Relaxed structures from a DFT study of randomly placed Ru atoms on Ti sites in TiN (Fm-3m); 2.9 per 100 lattice sites, or 6% of the Ti sites

They can include metastable forms, forms that only their symmetry keeps from distorting, and reference structures, such as a clean host or a free molecule. Many lattices were held, and may come from another functional. Learned potentials proposed many of the starting structures, and made any amorphous part.

A periodic cell (104 N, 6 Ru and 98 Ti atoms), relaxed in PBEsol with the lattice free:
208
Lattice="6.3227 -8.4286 6.3225 -10.526 -6.3137 -0.0013 4.2147 -6.3228 -10.5388" pbc="T T T"
N -4.194 -14.769 -8.427
Ru -4.24 -12.626 -8.446
N -2.098 -12.644 -8.437
Ti 0.049 -12.637 -8.437
N -4.203 -10.493 -8.439
Ti -2.089 -10.524 -8.432
N 0.001 -10.535 -8.433
Ti 2.101 -10.53 -8.431
N -2.108 -8.419 -8.425
Ti 0.005 -8.443 -8.437
N 2.112 -8.42 -8.433
Ti 4.223 -8.428 -8.413
Ti 2.024 -6.31 -8.43
N 4.163 -6.333 -8.442
Ti 0 -14.685 -6.387
Ti 2.112 -8.426 -6.388
N -0.017 -16.869 -6.321
Ru -2.141 -16.764 -6.311
Ti -4.187 -14.775 -6.323
N 2.11 -14.755 -6.32
N -2.09 -14.659 -6.335
N -4.193 -12.646 -6.3
Ti -2.115 -12.56 -6.314
N 0.003 -12.647 -6.323
Ti 2.125 -12.644 -6.311
N 4.222 -12.637 -6.329
Ti 6.288 -12.632 -6.316
Ti 0.027 -10.589 -6.322
N -6.314 -10.536 -6.314
Ti -4.217 -10.52 -6.326
N -2.097 -10.519 -6.327
N 2.103 -10.53 -6.316
Ti 4.153 -10.531 -6.315
N 6.267 -10.541 -6.327
N -4.213 -8.418 -6.335
Ti -2.118 -8.45 -6.332
N 0.004 -8.45 -6.322
N 4.225 -8.425 -6.328
Ru 0.001 -6.32 -6.313
N 2.138 -6.33 -6.31
Ti 4.284 -6.323 -6.322
Ti 2.112 -4.223 -6.34
Ti -2.105 -14.766 -4.262
N -0.005 -14.757 -4.259
Ti 6.335 -14.747 -4.306
N 2.11 -8.425 -4.255
N 0.012 -18.959 -4.166
Ti 2.105 -18.952 -4.217
N -2.095 -16.855 -4.184
Ti 0.005 -16.861 -4.217
N 2.099 -16.859 -4.22
Ti 4.211 -16.861 -4.197
N 6.329 -16.855 -4.215
Ti 2.097 -14.76 -4.237
N -4.195 -14.749 -4.224
N 4.219 -14.748 -4.211
N 8.437 -14.741 -4.224
N -2.1 -12.648 -4.213
Ti 0.003 -12.634 -4.203
N 2.109 -12.641 -4.206
Ti 4.216 -12.64 -4.196
N 6.331 -12.642 -4.22
Ti 8.438 -12.647 -4.199
Ti -6.32 -10.544 -4.229
N -4.207 -10.53 -4.216
Ti -2.094 -10.52 -4.217
N 0.009 -10.526 -4.204
Ti 2.109 -10.522 -4.209
N 4.216 -10.531 -4.211
Ti 6.326 -10.533 -4.217
N -6.315 -8.421 -4.223
Ti -4.203 -8.406 -4.235
N -2.097 -8.419 -4.225
Ti 0.001 -8.425 -4.224
Ti 4.231 -8.425 -4.248
N -4.207 -6.318 -4.222
Ti -2.097 -6.323 -4.206
N 0.007 -6.326 -4.189
Ti 2.107 -6.332 -4.205
N 4.213 -6.329 -4.213
Ti 0.014 -4.218 -4.211
N 2.105 -4.229 -4.217
Ti -4.194 -12.653 -4.143
N -0.004 -16.898 -2.116
Ti 2.097 -16.775 -2.112
Ti -4.195 -14.759 -2.124
Ru 0.061 -14.77 -2.127
N -2.08 -14.748 -2.119
N 2.181 -14.749 -2.113
Ti 4.32 -14.742 -2.103
N 6.33 -14.746 -2.142
Ti 2.103 -12.725 -2.106
N -4.206 -12.644 -2.108
Ti -2.104 -12.625 -2.111
N 0.002 -12.625 -2.106
N 4.209 -12.648 -2.099
Ti 6.327 -12.618 -2.113
N 8.44 -12.647 -2.109
N 2.114 -10.58 -2.108
N -6.317 -10.531 -2.123
Ti -4.201 -10.526 -2.102
N -2.085 -10.527 -2.109
Ti 0.022 -10.458 -2.1
Ti 4.228 -10.545 -2.099
N 6.322 -10.532 -2.114
N -8.414 -8.404 -2.111
Ti -6.299 -8.432 -2.106
N -4.216 -8.422 -2.103
Ti -2.166 -8.426 -2.124
N -0.045 -8.405 -2.114
Ru 2.067 -8.449 -2.123
N 4.212 -8.428 -2.113
N -6.323 -6.316 -2.098
Ti -4.203 -6.318 -2.11
N -2.096 -6.32 -2.115
N 2.112 -6.312 -2.114
Ti 4.216 -6.314 -2.093
Ti -2.116 -4.205 -2.115
N -0.004 -4.232 -2.114
Ti 2.1 -4.163 -2.102
Ti 0.011 -2.177 -2.098
Ti 0.021 -19.034 -2.04
Ti -2.117 -16.877 -2.049
Ti 0.004 -6.304 -2.038
Ti -4.206 -12.655 -0.071
N -2.096 -16.851 0.002
Ti 0.019 -16.866 -0.009
N 4.189 -14.75 0.004
N -4.204 -14.735 -0.001
Ti -2.1 -14.733 0.036
N -0.005 -14.74 0.016
Ti 2.047 -14.747 0.006
N -2.1 -12.636 0.001
Ti 0.015 -12.606 -0.008
N 2.111 -12.642 -0.008
Ti 4.208 -12.639 -0.006
N 6.323 -12.615 0.003
Ti -6.326 -10.522 -0.048
N -4.214 -10.538 0.005
Ti -2.096 -10.533 0.001
N 0.012 -10.529 -0.01
Ti 2.11 -10.533 -0.004
N 4.214 -10.536 -0.006
Ti 6.315 -10.478 -0.014
Ti 0.017 -8.45 -0.003
Ti -8.425 -8.427 0.008
N -6.32 -8.419 0.013
Ti -4.214 -8.42 0.031
N -2.095 -8.426 0
N 2.116 -8.423 0.019
Ti 4.221 -8.432 0.016
N -8.422 -6.31 -0.037
Ti -6.316 -6.307 -0.025
N -4.21 -6.316 -0.001
Ti -2.108 -6.32 -0.015
N 0.005 -6.326 0.003
Ti 2.118 -6.311 0
N 4.218 -6.321 0
N -6.324 -4.211 0.005
Ti -4.217 -4.214 0.008
N -2.1 -4.21 0.001
Ti 0.018 -4.197 -0.011
N 2.114 -4.213 0.009
Ti -2.096 -2.097 0.027
N 0.005 -2.091 0.007
Ti -2.109 -16.858 2.086
Ti -4.21 -14.737 2.121
N -2.101 -14.735 2.106
Ti 2.111 -12.655 2.092
N -4.205 -12.639 2.096
Ti -2.1 -12.619 2.112
N 0.002 -12.639 2.106
N 4.225 -12.644 2.097
N -6.313 -10.532 2.093
Ti -4.209 -10.542 2.096
N -2.108 -10.532 2.115
Ti 0.006 -10.537 2.088
N 2.118 -10.528 2.102
Ti 4.226 -10.532 2.085
N 6.319 -10.536 2.105
Ti -6.304 -8.439 2.121
N -4.213 -8.43 2.105
Ti -2.113 -8.444 2.123
N 0.004 -8.425 2.103
N 4.217 -8.421 2.114
N -2.096 -6.325 2.101
Ti 0.003 -6.315 2.077
N 2.115 -6.329 2.112
Ti 4.215 -6.321 2.09
Ti 2.117 -4.278 2.109
N 0.007 -4.206 2.106
Ti 0.005 -14.738 2.17
Ti 2.119 -8.404 2.175
Ti -2.115 -14.74 4.149
N -4.212 -14.796 4.217
Ru -4.142 -12.675 4.244
N -2.031 -12.638 4.22
Ti 0.069 -12.635 4.223
N 2.123 -12.64 4.215
Ti -2.067 -10.536 4.217
N 0 -10.533 4.213
Ti 2.1 -10.536 4.217
N 4.219 -10.53 4.216
Ti 4.22 -8.463 4.204
Ti 0.009 -8.425 4.217
N 2.117 -8.42 4.207
N 4.25 -6.268 4.217
Ti -4.204 -14.736 6.295

A periodic cell (104 N, 6 Ru and 98 Ti atoms), relaxed in PBEsol with the lattice free:
208
Lattice="-10.5264 0.0021 -6.3122 -4.2185 8.4259 8.4267 4.2165 8.4271 -8.4289" pbc="T T T"
N -6.314 8.423 -12.643
Ti -4.193 8.416 -12.634
N -8.414 4.23 -10.532
N -6.317 6.325 -10.525
Ti -4.217 6.329 -10.476
Ti -8.416 6.396 -10.503
Ti -6.295 8.422 -10.532
N -4.212 8.426 -10.528
Ti -2.126 8.423 -10.546
N -0.002 8.422 -10.524
N -6.324 10.534 -10.522
Ti -4.214 10.531 -10.534
N -8.38 12.623 -10.517
Ru -8.46 8.357 -8.506
Ti -8.414 4.137 -8.438
N -6.319 4.213 -8.432
N -8.418 6.244 -8.409
Ti -6.323 6.316 -8.421
N -4.208 6.327 -8.416
Ti -2.094 6.305 -8.434
N -6.319 8.431 -8.42
Ti -4.21 8.436 -8.419
N -2.09 8.426 -8.43
N 2.173 8.428 -8.449
Ru 0.053 8.46 -8.374
N -8.425 10.502 -8.395
Ti -6.311 10.546 -8.417
N -4.209 10.529 -8.423
Ti -2.107 10.541 -8.428
N -6.33 12.637 -8.417
Ti -8.418 12.673 -8.379
N -8.418 8.426 -6.366
Ti 2.082 8.428 -6.415
Ru -8.445 14.862 -6.367
N -6.317 2.105 -6.315
N -8.419 4.221 -6.325
Ti -6.312 4.221 -6.316
N -4.206 4.217 -6.312
Ti -2.101 4.22 -6.31
N -10.519 6.334 -6.312
Ti -8.421 6.254 -6.305
N -6.321 6.331 -6.319
Ti -4.212 6.322 -6.336
N -2.1 6.322 -6.323
Ti 0.013 6.319 -6.301
N 2.105 6.324 -6.32
Ti -6.307 8.439 -6.307
N -4.208 8.43 -6.325
Ti -2.116 8.428 -6.315
N -0.006 8.425 -6.256
Ru -8.435 10.543 -6.257
N -6.299 10.535 -6.318
Ti -4.147 10.53 -6.319
N -2.092 10.534 -6.315
Ti -0.015 10.524 -6.321
N 2.094 10.527 -6.329
Ti -6.322 12.624 -6.323
N -4.209 12.642 -6.313
Ti -2.096 12.634 -6.333
N -8.428 12.713 -6.319
N -6.303 14.739 -6.315
Ti -8.424 2.199 -6.243
Ti -10.531 12.621 -6.245
N 2.117 8.45 -4.303
Ti 2.109 10.541 -4.269
Ti -10.539 2.094 -4.207
N -8.414 2.107 -4.196
Ti -6.287 2.098 -4.205
N -4.216 2.107 -4.21
N -10.532 4.216 -4.201
Ti -8.428 4.224 -4.212
N -6.315 4.218 -4.205
Ti -4.207 4.232 -4.192
N -2.103 4.21 -4.212
Ti 0.002 4.231 -4.208
Ti -10.522 6.337 -4.202
N -8.417 6.332 -4.209
Ti -6.321 6.334 -4.218
N -4.213 6.325 -4.22
Ti -2.096 6.334 -4.215
N 0.012 6.314 -4.205
N -10.522 8.433 -4.215
Ti -8.432 8.436 -4.183
N -6.33 8.43 -4.217
Ti -4.22 8.422 -4.223
N -2.091 8.432 -4.208
Ti -10.517 10.522 -4.214
Ti -6.327 10.526 -4.222
N -4.217 10.533 -4.216
Ti -2.099 10.529 -4.199
N 0.01 10.5 -4.207
N -10.522 12.635 -4.202
Ti -8.407 12.623 -4.227
N -6.326 12.635 -4.215
Ti -4.269 12.641 -4.225
N -2.119 12.64 -4.213
Ru 0.023 12.635 -4.203
N -8.424 14.741 -4.214
Ti -6.307 14.75 -4.198
N -4.211 14.746 -4.218
Ti -10.546 14.754 -4.206
Ti 0.029 8.365 -4.132
N -8.424 10.529 -4.135
N -6.315 2.104 -2.101
Ti -4.205 2.1 -2.097
N -2.106 2.104 -2.1
Ti -0.01 2.096 -2.097
Ti -10.47 4.21 -2.081
N -8.416 4.213 -2.094
Ti -6.333 4.218 -2.091
N -4.218 4.208 -2.109
Ti -2.104 4.202 -2.117
N 0.007 4.213 -2.111
N -10.541 6.317 -2.101
Ti -8.425 6.322 -2.11
N -6.318 6.32 -2.108
Ti -4.21 6.315 -2.108
N -2.098 6.321 -2.1
Ti 0.014 6.324 -2.104
N -12.631 8.376 -2.096
Ti -10.527 8.429 -2.102
N -8.426 8.431 -2.101
Ti -6.314 8.42 -2.115
N -4.22 8.43 -2.107
Ti -2.167 8.428 -2.109
N -0.043 8.439 -2.093
N -10.518 10.537 -2.102
N -6.315 10.535 -2.109
N -2.102 10.534 -2.114
Ti -4.212 10.554 -2.11
Ti 0.005 10.552 -2.108
N -8.426 12.641 -2.108
Ti -6.335 12.648 -2.103
N -4.214 12.646 -2.109
Ti -2.095 12.646 -2.09
N 0.015 12.637 -2.072
Ti -10.518 12.652 -2.124
N -6.322 14.749 -2.106
Ti -4.208 14.732 -2.13
N -2.103 14.749 -2.113
Ti -0.001 14.742 -2.102
Ti -8.381 10.534 -2.034
Ti -4.2 4.281 -0.059
N -12.642 6.315 -0.056
Ti -2.158 10.551 -0.061
Ti -2.116 2.118 0.011
N 0 2.1 0
N -4.219 2.155 0.006
Ti -8.441 4.21 0.029
N -6.312 4.213 0.005
N -2.108 4.207 -0.006
Ti 0.002 4.222 -0.015
Ti -10.536 6.307 0.004
N -8.426 6.321 0.007
Ti -6.316 6.316 0.004
N -4.215 6.331 0.002
Ti -2.104 6.309 0.018
Ti -12.634 8.416 0.006
N -10.537 8.419 0.008
Ti -8.436 8.424 0.007
N -6.319 8.427 0.005
Ti -4.203 8.422 0.013
N -2.099 8.434 0
Ti -0.004 8.437 -0.008
N -12.636 10.513 0.038
Ti -10.528 10.532 0.013
N -8.426 10.532 0.014
Ti -6.315 10.546 0.005
N -4.222 10.52 0.008
N -0.036 10.538 -0.006
Ti -8.435 12.638 0.001
N -6.316 12.644 0.008
Ti -4.207 12.589 0.01
N -2.103 12.647 -0.002
N -4.223 14.744 -0.002
Ti -2.177 14.737 -0.018
N -0.037 14.734 -0.004
N -4.213 4.209 2.081
Ti -2.107 4.206 2.099
Ti -8.367 6.325 2.12
N -6.313 6.316 2.115
Ti -4.236 6.331 2.109
N -2.117 6.319 2.1
Ti -14.657 8.408 2.106
Ti -10.554 8.416 2.114
N -8.438 8.427 2.105
Ti -6.312 8.431 2.124
N -4.206 8.431 2.119
Ti -2.098 8.434 2.109
N -12.626 8.528 2.114
Ti -8.421 10.539 2.096
N -6.312 10.537 2.116
Ti -4.209 10.532 2.114
N -2.103 10.531 2.082
N -4.217 12.644 2.109
Ti -2.111 12.639 2.087
Ti -2.112 6.234 4.139
Ti -6.336 6.319 4.219
N -4.214 6.345 4.218
N -10.531 8.421 4.214
Ti -8.433 8.417 4.175
N -6.311 8.426 4.221
Ti -4.19 8.497 4.218
Ti -6.395 10.525 4.218
N -4.256 10.548 4.218
Ru -2.131 10.507 4.217
Ti -6.305 8.429 6.314
N -4.206 8.416 6.32

A periodic cell (104 N, 6 Ru and 98 Ti atoms), relaxed in PBEsol with the lattice free:
208
Lattice="0.0009 -8.4213 8.4192 -4.2094 8.4405 8.4379 -12.6275 -2.1092 -2.1101" pbc="T T T"
N -12.62 -2.105 -0.004
Ti -10.532 -2.102 -0.007
N -8.42 -2.113 0.007
Ti -6.315 -2.098 0.002
Ti -8.422 -0.069 -0.002
N -2.107 0.001 -0.001
Ti -12.624 -6.323 2.108
N -12.641 -4.215 2.103
Ti -10.58 -4.223 2.103
N -8.431 -4.21 2.097
Ti -12.622 -2.112 2.113
N -10.517 -2.102 2.107
Ti -8.402 -2.09 2.11
N -6.315 -2.086 2.11
Ti -4.229 -2.123 2.096
N -2.111 -2.107 2.113
N -12.639 0.003 2.105
Ti -10.583 0.018 2.098
N -8.447 0.017 2.101
N -4.194 -0.002 2.107
Ti -2.055 -0.006 2.105
Ru -6.329 0.096 2.105
Ti -8.419 2.077 2.114
N -2.111 2.104 2.121
N -8.426 -6.301 4.105
Ti -8.412 -4.194 4.149
N -12.617 -6.321 4.209
Ti -10.503 -6.313 4.203
Ti -6.394 -6.31 4.22
Ti -12.616 -4.216 4.211
N -10.51 -4.21 4.213
Ti -4.218 -4.194 4.229
N -2.111 -4.199 4.207
N -12.629 -2.101 4.217
Ti -10.518 -2.11 4.223
N -8.412 -2.104 4.206
Ti -6.311 -2.118 4.217
N -4.206 -2.103 4.204
Ti -2.096 -2.043 4.215
Ti -12.627 0.014 4.219
N -10.518 0.003 4.207
Ti -8.406 -0.007 4.208
N -6.315 0.007 4.236
Ti -4.224 -0.005 4.214
N -2.111 0.015 4.212
Ti -14.737 2.109 4.21
N -12.633 2.113 4.223
Ti -10.521 2.108 4.19
N -8.415 2.105 4.202
Ti -6.307 2.142 4.201
N -4.208 2.105 4.211
Ti -2.098 2.103 4.207
N -14.734 4.22 4.223
Ti -12.626 4.213 4.212
Ti -4.225 4.22 4.219
N -2.104 4.214 4.22
N -6.315 -4.216 4.271
Ti -8.414 4.217 4.271
Ru -8.398 -6.394 6.198
N -8.41 -8.494 6.329
N -12.621 -8.421 6.307
Ti -10.507 -8.411 6.315
Ti -12.688 -6.316 6.305
N -10.534 -6.313 6.316
N -6.281 -6.314 6.324
Ti -4.147 -6.308 6.315
N -2.093 -6.317 6.328
Ti -0.005 -6.317 6.324
N -12.617 -4.213 6.318
Ti -10.511 -4.211 6.325
N -8.416 -4.249 6.303
N -4.217 -4.212 6.316
Ti -2.103 -4.198 6.307
N -14.731 -2.095 6.319
Ti -12.608 -2.106 6.325
N -10.505 -2.115 6.326
Ti -8.414 -2.066 6.28
N -6.329 -2.112 6.321
Ti -4.223 -2.109 6.314
N -2.104 -2.1 6.313
Ti -14.725 0.006 6.311
N -12.629 0.01 6.318
Ti -10.531 -0.014 6.323
N -8.417 0.002 6.319
N -4.209 0.005 6.32
Ti -2.111 0.004 6.324
N -14.73 2.111 6.317
N -10.522 2.112 6.316
Ti -8.434 2.095 6.324
N -6.317 2.112 6.311
Ti -4.207 2.111 6.32
N -2.103 2.112 6.318
Ti -14.732 4.221 6.321
N -12.629 4.21 6.328
Ti -10.531 4.23 6.273
N -8.422 4.217 6.329
Ti -6.302 4.242 6.326
N -4.204 4.224 6.328
Ti -12.624 6.262 6.341
N -10.522 6.332 6.335
Ti -6.33 -4.205 6.4
Ti -6.303 -0.011 6.375
Ti -12.613 2.128 6.35
Ti -8.418 6.34 6.4
Ti -12.61 -8.405 8.405
N -10.513 -8.411 8.42
N -6.315 -8.416 8.393
Ti -4.207 -8.411 8.415
N -12.618 -6.309 8.412
Ti -10.503 -6.306 8.432
N -8.41 -6.347 8.351
N -4.215 -6.316 8.416
N -14.727 -4.197 8.426
Ti -12.69 -4.214 8.424
N -10.548 -4.206 8.429
Ru -8.414 -4.232 8.435
N -6.28 -4.211 8.435
Ti -4.134 -4.22 8.419
N -2.099 -4.21 8.422
Ti -14.734 -2.077 8.427
N -12.618 -2.11 8.423
Ti -10.498 -2.105 8.411
Ti -6.327 -2.097 8.412
N -4.212 -2.099 8.433
Ti -2.101 -2.085 8.411
N -14.735 0.008 8.427
Ti -12.625 -0.007 8.417
N -10.517 -0.001 8.436
N -6.322 0.007 8.44
Ti -4.221 0.023 8.428
Ti -8.416 0.062 8.431
Ti -14.756 2.105 8.435
N -12.63 2.126 8.417
Ti -10.52 2.101 8.432
N -8.422 2.127 8.437
Ti -6.32 2.117 8.386
N -4.208 2.12 8.432
N -14.728 4.223 8.435
N -10.522 4.224 8.432
Ti -8.427 4.215 8.41
N -6.317 4.227 8.447
Ti -4.214 4.214 8.431
Ti -12.619 4.258 8.436
Ti -6.314 6.343 8.445
N -4.208 6.328 8.433
Ti -6.32 -6.332 8.451
Ti -2.11 -6.33 8.487
N -8.416 -2.095 8.467
N -8.42 6.331 8.451
Ti -12.633 2.097 10.445
Ti -12.601 -6.301 10.522
N -10.497 -6.297 10.518
Ti -4.239 -6.31 10.523
N -6.333 -6.217 10.524
Ti -14.724 -4.21 10.549
N -12.623 -4.198 10.528
Ti -10.526 -4.197 10.538
N -4.221 -4.201 10.528
Ti -2.104 -4.204 10.541
N -8.423 -4.148 10.549
Ti -6.336 -4.109 10.503
N -14.748 -2.092 10.535
Ti -12.687 -2.101 10.514
N -10.531 -2.108 10.532
N -6.276 -2.079 10.535
Ti -4.131 -2.091 10.547
Ti -14.677 0.019 10.541
N -12.609 0.005 10.54
Ti -6.331 -0.011 10.523
N -4.222 0.016 10.538
N -8.42 0.111 10.531
N -14.732 2.12 10.541
N -10.532 2.061 10.545
N -6.322 2.119 10.505
Ti -4.206 2.121 10.539
Ti -8.444 2.209 10.537
N -8.379 4.24 10.542
N -4.203 4.222 10.542
Ti -4.208 6.329 10.543
Ru -8.395 -1.994 10.615
Ti -10.52 -0.064 10.554
Ru -10.504 4.156 10.587
Ti -6.246 4.236 10.555
N -10.515 -4.203 12.624
N -6.322 -4.205 12.621
Ti -6.324 -2.154 12.644
Ti -14.726 -2.084 12.644
N -12.624 -2.091 12.64
N -4.215 -2.087 12.643
N -14.736 0.022 12.645
N -10.517 0.022 12.637
Ti -8.411 0.014 12.632
N -6.314 -0.028 12.632
Ti -4.202 0.027 12.645
N -8.474 2.128 12.637
Ru -6.348 2.101 12.624
N -4.202 2.126 12.647
Ti -10.522 -2.096 12.655
N -8.417 -2.094 12.716
Ti -12.63 0.02 12.665
N -14.733 -2.085 14.746
N -6.313 -2.084 14.745
Ti -4.21 -2.083 14.742
Ti -10.521 0.015 14.695
N -8.424 0.024 14.74
Ti -6.321 0.005 14.743
N -4.209 0.02 14.748
Ti -4.214 0.021 16.849
